| Formula | Symmetry | System | Theory | Remark | Diffusion activation energy at constant vacancy concentration [eV] |
|---|---|---|---|---|---|
| NiAl (nickel monoaluminide) | Pm-3m, #221 | vacancy-mediated migration of gallium, substituting for Ni, as a complex with a vacant Ni site | PBEsol on r2SCAN geometries | the same calculation in r2SCAN missed its lab check; an upper bound | 2.64 |
| CuAl2 (copper dialuminide) | I4/mcm, #140 | vacancy-mediated migration of lithium, substituting for Al, as a complex with a vacant Al site | PBEsol on r2SCAN geometries | the same calculation in r2SCAN missed its lab check; an upper bound | 0.48 |
| TaC | Fm-3m | Si migration by the vacancy mechanism, on Ta's site, paired with a vacancy of Ta | optB86b-vdW on r2SCAN geometries | the same calculation in r2SCAN missed its lab check; a saddle isn't fully relaxed | 4.38 |
| TiAl3 (titanium trialuminide) | I4/mmm, #139 | vacancy-mediated migration of iron, substituting for Al, as a complex with a vacant Al site | DFT-r2SCAN | this method missed its lab check; an upper bound | 0.92 |